{"formula": "HfZrAsP", "sg": "P-3m1", "case": "neutral vacant Zr site (VZr), 32-site supercell", "xc": "r²SCAN", "near-Fermi-level density of states (DOS, window half-width ≈ 0.4 eV) [states/eV per atom]": 0.351}
{"formula": "Ga4Al3N7", "sg": "R3m", "xc": "r²SCAN", "heat of formation [eV/atom]": -1.09}